| formula | space group | functional | modulus of rigidity [GPa] | Young's modulus [GPa] |
|---|---|---|---|---|
| Rb2CdSiSe4 | I-42m | r2SCAN | 12 | 31 |
| rhombohedral Nb₃Mo₃Al₂ | R32, #155 | r2SCAN | 91 | 238 |
| tetragonal Th₂Pd₂Sb | P4/mbm, #127 | r2SCAN | 32 | 86 |
| monoclinic KCrF₃ | C2/m, #12 | r2SCAN+U | 20 | 53 |
| tetragonal Ba₄Bi₂O | I4mm, #107 | r2SCAN | 20 | 49 |
| tetragonal Ra₃Sn₂O₇ | I4/mmm, #139 | r2SCAN | 59 | 151 |
| rhombohedral Ti₃WC₄ | R3̄m, #166 | r2SCAN+rVV10 | 220 | 529 |
| trigonal Hf₅Sn₂ | P3̄m1, #164 | r2SCAN | 50 | 131 |